PET-OMAD-S (machine-learned potential) run on TaNb2Si4Ge2 in P1 finished: ΔHf = -0.5 eV atom⁻¹